Calculated properties

| formula | symmetry | theory | result |
|---|---|---|---|
| Mg$_3$W$_2$N$_6$ | I4/mmm, #139 | PET-MAD-S 1.6 (machine-learned potential) | enthalpy of formation -0.66 eV per atom |
| Ba$_3$La$_6$CoIr$_2$ | P-31m, #162 | r2SCAN | D$_{calc}$ 5.939 g/cm³; mean distance to the closest neighbouring atom 3.171 angstrom; lattice parameter a 7.358 angstrom; length of lattice vector c 10.07 angstrom; mean Ir-site bond distance (CN = 6) 2.878 angstrom |